First-principles data

When a free-standing (111) film of 5 cation layers cut from polar orthorhombic (Pca21) ZrO2 (polar axis c, in-plane lattice relaxed, with areas as cut, with 1 × (OH⁻ added on the positive face and H⁺ added on the negative face) per 46 Å² cell) is calculated with r2SCAN+rVV10 (remark: not checked against measurements), the interlayer relaxation between cation layers 1 and 2 relative to the bulk (numbered from the positive polar surface) is 1.5 %, the interlayer relaxation between cation layers 2 and 3 relative to the bulk (numbered from the positive polar surface) is 0.9 %, the interlayer relaxation between cation layers 3 and 4 relative to the bulk (numbered from the positive polar surface) is 1.4 % and the interlayer relaxation between cation layers 4 and 5 relative to the bulk (numbered from the positive polar surface) is 1.0 %.

When an unsupported 2-cation-layer (100) slab cleaved from ferroelectric o-Hf<sub>0.5</sub>Zr<sub>0.5</sub>O<sub>2</sub> (Pca21) (P ∥ c, alternating Hf/Zr planes, 2 H<sub>2</sub>O(ads)/26 Å² on each face) is calculated with r2SCAN+rVV10 (remark: not checked against measurements), the interlayer relaxation between cation layers 1 and 2 relative to the bulk (numbered from the positive polar surface) is 1.9 %.

When a free-standing (111) film of 5 cation layers cut from polar orthorhombic (Pca21) HfO2 (polar axis c, bare) is calculated with r2SCAN+rVV10 (remark: this method missed its lab check), the interlayer relaxation between cation layers 1 and 2 relative to the bulk (numbered from the positive polar surface) is 0.2 %, the interlayer relaxation between cation layers 2 and 3 relative to the bulk (numbered from the positive polar surface) is 0.6 %, the interlayer relaxation between cation layers 3 and 4 relative to the bulk (numbered from the positive polar surface) is 0.6 % and the interlayer relaxation between cation layers 4 and 5 relative to the bulk (numbered from the positive polar surface) is 0.1 %.

We ran r2SCAN+rVV10 on free-standing wz-GaN(0001) (bulk space group P6_3mc, thickness of 4 cation layers) (bare, faces named by its polarization as cut) (remark: this method missed its lab check; the film left that phase as it relaxed, and what it became depends on the search) and found that its interlayer relaxation between cation layers 1 and 2 relative to the bulk (numbered from the positive polar surface) is -5.8 %, its interlayer relaxation between cation layers 2 and 3 relative to the bulk (numbered from the positive polar surface) is -2.1 % and its interlayer relaxation between cation layers 3 and 4 relative to the bulk (numbered from the positive polar surface) is -5.7 %.

We ran r2SCAN+rVV10 on a free-standing brookite TiO<sub>2</sub>(001) slab with 4 cation layers (indices in the a, b, c = 9.2, 5.4, 5.1 Å setting, adsorbate-free) (remark: this method missed its lab check) and found that its interlayer relaxation between cation layers 1 and 2 relative to the bulk (numbered from the surface, averaged over both faces) is -2.7 % and its interlayer relaxation between cation layers 2 and 3 relative to the bulk (numbered from the surface, averaged over both faces) is 3.7 %.

When a freestanding 2-cation-layer (100) slab cleaved from bulk C2/m β-Ga<sub>2</sub>O<sub>3</sub> (indices in the a, b, c = 12.2, 3.0, 5.8 Å setting, adsorbate-free) is calculated with r2SCAN+rVV10 (remark: this method missed its lab check), the interlayer relaxation between cation layers 1 and 2 relative to the bulk (numbered from the surface, averaged over both faces) is -0.4 %.